Simulation summary

With r²SCAN, we obtain for La4PtSeS2 [Imma] a N(E) within ~0.4 eV of E_F of 0.657 states/eV per atom.
Calculations on the Y_La⁰ defect in La₂YO₃ [No. 164] (24-atom cell) with r²SCAN yield a N(E) within ~0.4 eV of E_F of 0.396 states/eV per atom.
Calculations on Na substituting for Ca in Ba2CaBiO6 [R-3] (1 in 4) with r²SCAN yield a N(E) within ~0.4 eV of E_F of 0.902 states/eV per atom.
With LDA (VWN), we obtain for Ru₅AuGa₆ [No. 71] a N(E) within ~0.4 eV of E_F of 0.513 states/eV per atom.
With BEEF-vdW, we obtain for the v_Sn⁰ defect (site 3 of 4) in SrY₂Sn₉ [No. 123] (24-atom cell) a N(E) within ~0.4 eV of E_F of 0.512 states/eV per atom.
Calculations on the v_Ti⁰ defect (site 3 of 3) in Zr₅Ti₃N₈ [No. 10] (32-atom cell) with r²SCAN+D3(BJ)-ATM yield a N(E) within ~0.4 eV of E_F of 0.322 states/eV per atom.
Calculations on ZrWSi [No. 62] with LDA yield a N(E) within ~0.4 eV of E_F of 0.427 states/eV per atom.
Calculations on Pt₁₀InGa₅ [No. 10] with PBEsol yield a N(E) within ~0.4 eV of E_F of 0.296 states/eV per atom, an arithmetic mean of the Voigt and Reuss shear moduli of 54.46 GPa, a Young's modulus (Voigt–Reuss–Hill average) of 149.9 GPa, a highest phonon frequency at q = 0 for the cell used in the calculation of 243.4 1/cm, a formation energy referenced to the Pbam phases of Pt₅Ga₃ and Pt₅In₃ of 17.75 meV per atom and a Hill-averaged Poisson ratio of 0.376.